Simulation summary

| Formula | Method | Remark | Thermochemical threshold E_th(0 K) [eV] |
|---|---|---|---|
| the gas-phase dissociative electron attachment e⁻ + TeCl(OiPr) → Te(OiPr) + Cl⁻ | PBE0-D3(BJ)//ωB97X-D3(BJ) | not checked against measurements | -0.76 |